Simulation summary

| Formula | Space group | Functional | Result |
|---|---|---|---|
| W5Si3N | P63/mcm | r2SCAN | enthalpy of formation -0.03 eV atom⁻¹ |
| Ti4NbGe3 | P-31m | r2SCAN | volume per atom 16.4 Å^3/atom |